Computed values

formula & case & functional & remark & desorption energy of the gaseous product [eV] \\
\hline
Cl/α-cristobalite SiO2(101) at a coverage of 4.9 nm⁻² & etch step (*O)3SiCl + HCl(g) + H2O(g) → (*O)2SiCl2 + *OH + H2O(g) (HCl breaking the Si-O back bond, with H2O as the proton's relay), in-plane cell area of 1.63 nm² & rev-vdW-DF2//r²SCAN+rVV10 & not checked against measurements; a better way to the gas may need less & 0.40 \\